compound, space group, case, functional, remark, result
SiC, F-43m, "O on Si's site at the intrinsic stacking fault on (111), charge 0", r²SCAN (VASP), -, relaxation volume (far from the fault) 0.0 Å³
(001)-oriented polar orthorhombic Hf0.5Zr0.5O2 film (space group Pca2_1) between two short-circuited RuAl(110) electrodes, -, "8 cation planes thick, ordered alloy, CsCl-type RuAl strained to fit the film, abrupt single-domain model, polarization counted from cubic fluorite, with 1 O removed for each outermost cation at its top interface, polarized away from the top interface", RPBE on r²SCAN+rVV10 geometries, not checked against measurements; includes any change in the interface's reconstruction, "energy change from the stoichiometric interface (relative to O2 at 0 K, uncorrected) 3.04 eV per O removed"
the reaction CH2* → CH* + H* on Si-terminated IrSi(011) (axes b < a < c) precovered with 7.6 Si per nm², -, 1.57 nm² cell, RPBE//rev-vdW-DF2, -, "activation barrier from the adsorbed reactant 1.44 eV; reverse activation barrier from the separately adsorbed products 1.80 eV; energy of the transition state less that on the clean surface, both relative to the gas -0.84 eV"
Si-O bond breaking by HF2⁻(aq) in SiO2 modeled as a SiF3-OSiH3 cluster, -, "2 additional explicit water molecules, 1 M etchant, associative mechanism", LC-ωPBE-D3(BJ)/SMD//B3LYP-D4, "this method missed its lab check; rough, as its top isn't a saddle", "Gibbs energy barrier at 25 °C (largest rise from the reactants or any minimum reached first) 30.8 kJ/mol; log10 of the Eyring rate per bond in s⁻¹ (25 °C, 1 mol/L of etchant) 7.4"
the gas-phase abstraction Ir(acac)3 + CH3 → Ir(CH3C(O)CHC(CH2)O)(acac)2 + CH4, -, acac: acetylacetonate, ωB97X-D3(BJ), -, "activation entropy at 298 K and 1 bar (from separated reactants, doublet path) -133.0 J/(mol K); zero-point contribution to the activation enthalpy (from separated reactants, doublet path) -1.8 kJ/mol"
transition state of the gas-phase ligand exchange Hf(N(CH3)2)4 + SiH(CH3)3 → HfH(N(CH3)2)3 + Si(CH3)3(N(CH3)2), -, singlet PES, ωB97X-D3(BJ), -, magnitude of the imaginary frequency 56 cm-1; Hf-Si distance (additional bond between the two reactants) 2.98 Å; Hf-Si Mayer bond order (additional bond between the two reactants) 0.21; total Hirshfeld charge on the first reactant's atoms 0.07 e
α-cristobalite SiO2(101) with 2.4 OSiMe3 and 2.4 OH per nm², -, "O atom (in a molecule with no bond to the surface; bonded to C and Si; one of 4 alike) of intact adsorbed Si(OEt)4, coverage 0.61 per nm²", r²SCAN+rVV10, one of several forms of this termination, bond length O-C 1.43 Å; bond length O-Si 1.62 Å; height above the adsorbate-free surface's top heavy atom 1.8 Å
"GaAs(110), with one OH on each top Ga and one H on each top As", -, "band of the O-H stretch of OH bonded to Ga (5 modes per cell) at the reacting site before the step O-H* + MoO2Cl2 → O-MoO2Cl* + HCl, 1.4 nm² cell", r²SCAN+rVV10, -, harmonic wavenumber (intensity-weighted mean) 3777 cm-1; anharmonic wavenumber (Morse estimate) 3590 cm-1; harmonic wavenumber with D in place of H 2750 cm-1
"interfacial Sn in the Ir(111)/Ta-TaN(0001) coincidence interface (Ta-terminated TaN, WC structure type)", -, "interfacial solute density of one atom per 1.02 nm², 16:13 surface cells in coincidence at 13.9°, TaN side strained by 2.7% and 2.7%", r²SCAN, "not checked against measurements; an idealized interface, with no sites tried inside the TaN; the host has moments that may be an artifact; the conductor would break within itself first", free-surface segregation energy from a substitutional site in bulk Ir (negative if bound) (solute on the TaN fracture surface) -1.87 eV
trigonal Pt2Al3, No. 164, "free-standing [0001] nanowire (d = 0.62 nm), longitudinal transport at 300 K, one 10-atom Al6Pt4 unit per period", r²SCAN, not checked against measurements, ballistic conductance (Fermi level shifted by -0.2 eV) 2.03 G₀; ballistic conductance (Fermi level shifted by -0.1 eV) 1.20 G₀; ballistic conductance (Fermi level shifted by +0.1 eV) 0.523 G₀; ballistic conductance (Fermi level shifted by +0.2 eV) 1.10 G₀
"reactant-side complex (gas-phase protolysis, Ti(CH3O)F3 + CH3OH → Ti(CH3O)2F2 + HF)", -, singlet state, ωB97X-D3(BJ), -, Ti-F distance (bond that the reaction breaks) 1.80 Å; Ti-F Mayer bond order (bond that the reaction breaks) 0.85; H-O distance (bond that the reaction breaks) 0.97 Å; H-O Mayer bond order (bond that the reaction breaks) 0.95; Ti-O distance (bond that the reaction forms) 2.27 Å; Ti-O Mayer bond order (bond that the reaction forms) 0.28
clean (100) surface of TiN, -, "surface Ti atom (bonded to 5 N, and to Cl of the adsorbate; 0.1 Å below the adsorbate-free surface's top heavy atom; one of 5 alike) beside the adsorbed product of the step SiCl3* → SiCl2* + Cl* (earlier: Si2Cl6 dissociates at its bond to SiCl3; SiCl3 = trichlorosilyl), coverage = 0.86/nm2", r²SCAN ΔSCF on r²SCAN+rVV10 geometries, "its lab check passed, but had no case like this; the program warned about the relaxation's electronic state; the product may have lower forms", core-level Ti 2p3/2 binding-energy shift (relative to the substrate's own line) 0.16 eV; initial-state part of the Ti 2p3/2 shift (relative to the substrate's own line) 0.25 eV; final-state (screening) part of the Ti 2p3/2 shift (relative to the substrate's own line) -0.09 eV